DFT results

r²SCAN+rVV10 with HSE06 band edges run on Sn(100) on LaScO3(100) (orthorhombic perovskite structure) finished: electron barrier = 2.13 eV
r²SCAN+rVV10 with HSE06 band edges run on orthorhombic TiGe₂(010) on a hexagonal Li₃As(0001) substrate (remark: this method failed a lab check: a barrier's change between two metals on one substrate) finished: electron barrier = 0.47 eV, hole barrier = 0.61 eV
r²SCAN with HSE06 band edges run on CoGa/GaN(0001̄) interface (remark: this method failed its lab check) finished: electron barrier = 0.86 eV, hole barrier = 2.29 eV
r²SCAN+rVV10 with HSE06 band edges run on Fm-3m TbTe(100) on P42/nmc ZrO2(101) (remark: this method failed a lab check: a barrier's change between two metals on one substrate; 4f levels left out) finished: electron barrier = 0.81 eV, hole barrier = 4.88 eV
r²SCAN with HSE06 band edges run on TiSi/Si(111) interface, with F segregated at the interface (remark: this method failed its lab check) finished: electron barrier = 0.44 eV, hole barrier = 0.68 eV
r²SCAN with HSE06 band edges run on Lu/AlSb(110) interface (remark: this method failed a lab check: a barrier's change between two contacts on one III–V crystal; this method failed a lab check: a barrier's change between two nitrides or other such compounds on Si or Ge) finished: electron barrier = 0.67 eV, hole barrier = 0.90 eV
r²SCAN with HSE06 band edges run on TaNi₂Ga/GaAs(110) interface (remark: this method failed its lab check) finished: electron barrier = 0.53 eV, hole barrier = 0.69 eV
r²SCAN with HSE06 band edges run on ZrN/H-terminated diamond(110) interface (remark: this method failed its lab check) finished: electron barrier = 3.44 eV, hole barrier = 1.85 eV
r²SCAN with HSE06 band edges run on Hf2Si on AlGaN2(000-1) (remark: this method failed its lab check) finished: electron barrier = 1.45 eV, hole barrier = 2.73 eV
r²SCAN with hybrid band edges run on a-LuO₁.₂₉N₀.₁₄/GaN interface (remark: a learned potential made the glass; this method failed a lab check: barrier for electrons) finished: electron barrier = 1.07 eV
r²SCAN with HSE06 band edges run on ErSi on Si(001), with segregated Ti (remark: this method failed its lab check; 4f levels left out) finished: electron barrier = 0.38 eV, hole barrier = 0.74 eV
r²SCAN+rVV10 with HSE06 band edges run on monoclinic TaSb₂(101̄) on an orthorhombic RuAs₂(010) substrate (remark: this method failed a lab check: a barrier's change between two metals on one substrate) finished: electron barrier = 0.05 eV, hole barrier = 0.95 eV
r²SCAN+rVV10 with HSE06 band edges run on Cmcm YSi(010) on P4/mmm Ca3BN3(100) (remark: this method failed a lab check: a barrier's change between two metals on one substrate) finished: electron barrier = 0.44 eV, hole barrier = 0.85 eV
r²SCAN+rVV10 with HSE06 band edges run on rhombohedral Y₂C(0001) on a half-Heusler YPtSb(110) substrate (remark: this method failed a lab check: a barrier's change between two metals on one substrate) finished: electron barrier = 0.70 eV, hole barrier = -0.05 eV
r²SCAN with HSE06 band edges run on Ir2Si on CdS(0001) (remark: this method failed its lab check) finished: electron barrier = 0.39 eV, hole barrier = 1.77 eV
r²SCAN with HSE06 band edges run on NiAs₂/diamond(001) interface (remark: this method failed its lab check) finished: electron barrier = 4.42 eV, hole barrier = 0.88 eV
r²SCAN+rVV10 with HSE06 band edges run on Re(0001)/AlN(112̄0) (wurtzite structure) finished: electron barrier = 2.85 eV
r²SCAN with HSE06 band edges run on Pt₃Si/O-terminated diamond(110) interface (remark: this method failed its lab check) finished: electron barrier = 3.82 eV, hole barrier = 1.48 eV
r²SCAN+rVV10 with HSE06 band edges run on Fm-3m HfC(100) on R-3m NaTmS2(0001) (remark: this method failed a lab check: a barrier's change between two metals on one substrate; 4f levels left out) finished: electron barrier = 2.53 eV, hole barrier = 0.64 eV
r²SCAN with HSE06 band edges run on PdIn/Si(001) interface (remark: this method failed its lab check) finished: electron barrier = 0.66 eV, hole barrier = 0.46 eV
r²SCAN+rVV10 with HSE06 band edges run on CuAu(101)/Y₂SiO₅(1̄11) (X2 oxyorthosilicate structure) finished: electron barrier = 3.55 eV
r²SCAN+rVV10 with HSE06 band edges run on Ti(112̄0) contact to monolayer WSi₂N₄ (remark: this method failed a lab check: a barrier's change between two contacts, against spectra) finished: electron barrier = 0.115 eV, hole barrier = 2.579 eV
r²SCAN with HSE06 band edges run on WIr/SiGe(001) interface (remark: this method failed its lab check) finished: electron barrier = 0.78 eV, hole barrier = 0.25 eV
r²SCAN with HSE06 band edges run on V2H on α-Ga2O3(11-20) (remark: this method failed its lab check) finished: electron barrier = -0.21 eV, hole barrier = 4.83 eV
r²SCAN+rVV10 with HSE06 band edges run on HfTe₂ contact to monolayer GaS (remark: this method failed a lab check: a barrier's change between two contacts, against spectra) finished: electron barrier = 1.267 eV, hole barrier = 2.007 eV
r2SCAN meta-GGA run on As_Si substitutional impurity at the TiN(001)∥Si(001) interface, 1.35×10¹⁴ per cm² (remark: an idealized interface; this method failed its lab check) finished: electron barrier = 0.30 eV, hole barrier = 0.48 eV
r²SCAN+rVV10 with HSE06 band edges run on hexagonal Sr(101̄0) on a rhombohedral CuGaO₂(011̄2) substrate (remark: this method failed a lab check: a barrier's change between two metals on one substrate) finished: electron barrier = 0.37 eV, hole barrier = 2.07 eV
r²SCAN with HSE06 band edges run on PdTe₂/3C-SiC(001) interface (remark: this method failed its lab check) finished: electron barrier = 0.19 eV, hole barrier = 2.03 eV
r²SCAN+rVV10 with HSE06 band edges run on W(110) on LiCl(001) (rock salt structure) finished: electron barrier = 3.60 eV
r²SCAN with HSE06 band edges run on LaC₂/6H-SiC(0001̄) interface (remark: this method failed its lab check) finished: electron barrier = 1.96 eV, hole barrier = 0.95 eV
r²SCAN+rVV10 with HSE06 band edges run on hexagonal WC(101̄0) on a tetragonal BaSrTi₂O₆(110) [perovskite (100)] substrate (remark: this method failed a lab check: a barrier's change between two metals on one substrate) finished: electron barrier = 1.40 eV, hole barrier = 1.90 eV
r²SCAN+rVV10 with HSE06 band edges run on face-centered cubic Pb(100) on a rhombohedral IrF₃(101̄1) substrate (remark: this method failed a lab check: a barrier's change between two metals on one substrate) finished: electron barrier = 2.02 eV, hole barrier = 1.21 eV